DFT results

crystal & symmetry & case & functional & remark & result \\
\hline
MnS$_{2}$ (manganese disulfide) & R-3m & two-dimensional structure, 1L nanosheet & rVV10+SOC & - & work function Φ 5.9 eV \\
TlHBr$_{2}$ & I4/mcm & (100) surface plane, t$_{film}$ = 7.3 Å & r2SCAN & - & IP 6.3 eV \\
GaIr$_{3}$Sc$_{2}$ & P-3m1 & (10-10) surface plane, t$_{film}$ = 7.6 Å & r2SCAN & - & mean density of states in a window of roughly ±0.2 eV centred on E$_{F}$ 0.553 states/eV per atom \\
InAgMg$_{2}$S$_{4}$ & Cm & - & r2SCAN & - & atomic volume 24 Å³ per atom \\
Y4Zr3O12 & P-1 & P substituting for O (site 1 of 6), 1 in 24 & HSE06 & doubtful: the result may have an error that comes from the set-up or the analysis & avg. dopant–NN distance (3 neighbors) 2.535 Å \\
Sc2Pd2Ga & Immm & - & AM05 & - & mean density of states in a window of roughly ±0.2 eV centred on E$_{F}$ 0.674 states/eV per atom \\
Fe7GaAl4 & P-3m1 & (10-10) surface, 10.5 Å film & PBEsol & - & work function Φ 4.3 eV \\
PtRu & P-6m2 & - & r2SCAN & - & mean density of states in a window of roughly ±0.4 eV centred on E$_{F}$ 1.341 states/eV per atom \\